First-principles data

When K<sub>2</sub>As<sub>3</sub> [Fmmm, no. 69] is calculated with r2SCAN+rVV10, the ratio of bulk to shear moduli (K/G) is 1.91, the compressional wave velocity is 3.05 km/s, the transverse elastic wave velocity v<sub>t</sub> is 1.69 km/s, the average sound speed v<sub>avg</sub> is 1.88 km/s, the θ<sub>D</sub> is 179 K and the minimum lattice thermal conductivity is 0.36 W m⁻¹ K⁻¹.
We ran DFT-r2SCAN on ScMn<sub>2</sub>C<sub>2</sub> [Fddd, no. 70] and found that its shortest Mn–C distance is 1.87 Å and its shortest Sc–C distance is 2.35 Å.
When Zr<sub>6</sub>AuZn<sub>5</sub> [Immm, no. 71] is calculated with DFT-r2SCAN, the Drude plasma energy ħΩ_p is 2.32 eV, the √⟨v_F²⟩ is 2.39 ×10⁵ m/s, the product of electrical resistivity ρ and carrier mean free path λ is 24.2 ×10⁻¹⁶ Ω m², the ω<sub>p</sub>,min is 2.12 eV, the ω<sub>p</sub>,max is 2.54 eV and the resistivity–mean free path product along the best axis is 20.3 ×10⁻¹⁶ Ω m².
When vacancy-ordered double perovskite Cs<sub>2</sub>PtI<sub>6</sub> is calculated with r2SCAN+rVV10, the ratio of bulk to shear moduli (K/G) is 1.83, the compressional wave velocity is 2.12 km/s, the transverse elastic wave velocity v<sub>t</sub> is 1.19 km/s, the average sound speed v<sub>avg</sub> is 1.33 km/s, the θ<sub>D</sub> is 115 K and the minimum lattice thermal conductivity is 0.21 W m⁻¹ K⁻¹.
We ran r2SCAN+rVV10 on CmPdBi [F-43m, no. 216] and found that its calculated band-gap energy is 0.00 eV.
When AgSe<sub>2</sub> [Pnnm, no. 58] is calculated with DFT-r2SCAN, the CIELAB lightness L* is 49, the color coordinate a* is 0.00, the CIELAB b* is -8 and the CIELAB chroma C* is 8.
We ran DFT-r2SCAN on Ni<sub>2</sub>Pt<sub>2</sub>Cu<sub>3</sub> [C2/m, no. 12] and found that its number of 3d electrons per nickel atom in filled states is 8.8, its mean energy of the filled nickel 3d states measured from the Fermi level is -1.88 eV, its number of 5d electrons per platinum atom in filled states is 9.2, its mean energy of the filled platinum 5d states measured from the Fermi level is -3.51 eV, its number of 3d electrons per copper atom in filled states is 9.7 and its mean energy of the filled copper 3d states measured from the Fermi level is -2.66 eV.
When Ni<sub>5</sub>Ir [Amm2, no. 38] is calculated with DFT-r2SCAN, the elastic shear modulus is 89.5 GPa, the Young modulus is 238 GPa, the Poisson's ratio is 0.33, the ρ is 11.8 g/cm3, the bulk modulus is 231 GPa and the elastic anisotropy index Aᵁ is 0.36.
We ran r2SCAN+rVV10 on Rb<sub>2</sub>Ac<sub>2</sub>ZrS<sub>6</sub> [C2/m, no. 12] and found that its mean net atomic charge of Rb from Bader analysis is 0.82 e, its mean net atomic charge of Ac from Bader analysis is 2.06 e, its mean net atomic charge of Zr from Bader analysis is 2.24 e and its mean net atomic charge of S from Bader analysis is -1.33 e.
We ran r2SCAN+rVV10 on La<sub>2</sub>Sc<sub>2</sub>BiSb [I4mm, no. 107] and found that its elastic shear modulus is 32.9 GPa, its Young modulus is 84.0 GPa, its Poisson's ratio is 0.27, its ρ is 6.60 g/cm3, its bulk modulus is 62.2 GPa and its elastic anisotropy index Aᵁ is 0.48.
We ran r2SCAN+rVV10 shifted to the HSE06 gap on Cs₄HTeBr [I4mm, no. 107] and found that its lowest photon energy with direct absorption coefficient α<sub>dir</sub> ≥ 1 μm⁻¹ is 2.81 eV, its calculated absorption onset relative to the band gap is 0.05 eV, its lowest photon energy with direct absorption coefficient α<sub>dir</sub> ≥ 10 μm⁻¹ is 3.71 eV, its α<sub>direct</sub> at λ = 589 nm is 0.00 per μm and its ideal solar cell efficiency for a 0.5 μm thick absorber with direct absorption only is 6.5 %.
We ran r2SCAN+rVV10 on C<sub>15</sub>H<sub>12</sub>CoN<sub>6</sub>O<sub>3</sub> [P-1, no. 2] and found that its effective mass of holes in a direction inclined at 9° to [1−1−1] is 1.3 m₀, its effective mass of holes in a direction inclined at 15° to [1−11] is 3.5 m₀ and its effective mass of holes in a direction inclined at 13° to [110] is 20 m₀.
When LaFe<sub>2</sub>P<sub>2</sub> [I4/mmm, no. 139] is calculated with DFT-r2SCAN, the elastic shear modulus is 55.5 GPa, the Young modulus is 140 GPa, the Poisson's ratio is 0.26, the ρ is 6.14 g/cm3, the bulk modulus is 94.0 GPa and the elastic anisotropy index Aᵁ is 0.47.
When Hg<sub>2</sub>AlSbCl<sub>4</sub> [Pbcn, no. 60] is calculated with r2SCAN+rVV10, the normalized first moment of the occupied Sb 5p projected density of states about the VBM is -1.45 eV, the number of 3p electrons per chlorine atom in filled states is 5.5 and the normalized first moment of the occupied Cl 3p projected density of states about the VBM is -2.32 eV.
We ran DFT-r2SCAN on TlHCO<sub>2</sub> [Pnna, no. 52] and found that its calculated smallest direct band-gap energy E<sub>g</sub>,dir is 3.71 eV and its calculated E<sub>gap</sub> with SO coupling is 3.45 eV.
We ran r2SCAN+rVV10 on La<sub>2</sub>AuInSe<sub>5</sub> [Cmc2<sub>1</sub>, no. 36] and found that its electron DOS mass m<sub>de</sub> is 0.30 m₀, its 300 K effective density of conduction-band states N<sub>C</sub> is 4.1e+18 cm^-3, its splitting between the lowest and second-lowest conduction bands is 0.36 eV, its hole mass is 0.92 m₀, its m<sub>h</sub>* (DOS) is 1.3 m₀ and its effective DOS N<sub>v</sub> (T = 300 K) is 3.7e+19 cm^-3.
We ran r2SCAN+rVV10 on Na₂SrBiH [P4/mmm, no. 123] and found that its mean net atomic charge of Na from Bader analysis is 0.80 e, its mean net atomic charge of Sr from Bader analysis is 1.35 e, its mean net atomic charge of Bi from Bader analysis is -2.11 e and its mean net atomic charge of H from Bader analysis is -0.84 e.
When Sc(HPO<sub>4</sub>)(H<sub>2</sub>PO<sub>4</sub>)·H<sub>2</sub>O [P2<sub>1</sub>/c, no. 14] is calculated with DFT-r2SCAN, the energy separation between the two highest valence bands is 0.00 eV.
When IrF4 [Cmce] is calculated with r2SCAN+rVV10, the in-plane electron effective mass is 11 m₀, the electron DOS mass m<sub>de</sub> is 5.9 m₀, the 300 K effective density of conduction-band states N<sub>C</sub> is 3.6e+20 cm^-3, the energy difference from the first conduction band to the next with the same spin is 0.02 eV, the spin splitting between the conduction band edges is 0.69 eV and the hole mass is 10 m₀.
When C<sub>13</sub>H<sub>9</sub>N<sub>3</sub>O<sub>6</sub>S<sub>4</sub> [P-1, no. 2] is calculated with r2SCAN+rVV10, the atomic volume is 11.4 Å^3/atom.
We ran DFT-r2SCAN on Zr<sub>2</sub>MnRu<sub>5</sub>B<sub>2</sub> [P4/mbm, no. 127] and found that its average Bader volume of Zr is 12.2 Å³, its average Bader volume of Mn is 10.9 Å³, its average Bader volume of Ru is 16.4 Å³ and its average Bader volume of B is 7.8 Å³.
We ran DFT-r2SCAN on Mg<sub>3</sub>PtAu [Fmmm, no. 69] and found that its mean net atomic charge of Mg from Bader analysis is 1.56 e, its mean net atomic charge of Pt from Bader analysis is -2.72 e and its mean net atomic charge of Au from Bader analysis is -1.95 e.
When Ba<sub>8</sub>Al<sub>3</sub> [P-1, no. 2] is calculated with DFT-r2SCAN, the number of 5p electrons per barium atom in filled states is 6.0, the mean energy of the filled barium 5p states measured from the Fermi level is -14.47 eV, the number of 3p electrons per aluminum atom in filled states is 3.5 and the mean energy of the filled aluminum 3p states measured from the Fermi level is -0.81 eV.
We ran DFT-r2SCAN on TaP<sub>2</sub>O<sub>7</sub> [P2<sub>1</sub>, no. 4] and found that its Ta local moment is 0.41 μB.